Calculated properties

## Cd2LaNi in Cmcm
SevenNet-l3i5 (machine-learned potential) results
volume: 22 Å³/atom

## Sb3Ga4P6As in R3m
DFT (PBEsol) results
energy of formation: 0.0 eV/atom